First-principles data

Sc<sub>2</sub>GeO<sub>5</sub> (space group Cmc2<sub>1</sub>, no. 36) / rigid-ion Morse (force field) (remark: without LO-TO splitting) / maximum zone-center phonon frequency (no LO-TO splitting) 1002 cm⁻¹
HfTaW<sub>2</sub>Si<sub>2</sub> (space group Fmm2, no. 42) / DFT (PBEsol) / compression modulus 232 GPa
Si<sub>3</sub>C (space group C2/m, no. 12) / DFT (PBEsol) (remark: without LO-TO splitting) / maximum zone-center phonon frequency (no LO-TO splitting) 699 cm⁻¹
Hg<sub>2</sub>Mg<sub>4</sub>S<sub>3</sub>Se<sub>3</sub> (space group P3m1, no. 156) / r2SCAN meta-GGA / min. optical phonon freq. at Γ (imag. as negative) 19.13 cm⁻¹